YZr in P-6m2 by PET-MAD-S 1.6 (machine-learned potential) → volume 27.4 Å³/atom
VZrCN in R3m by PBE → volume 10.7 Å³/atom